Simulation summary

Crystal; Space group; Method; Incompressibility [GPa]
Cs2Cd2F4BrCl; I4mm; DFT-PBEsol; 33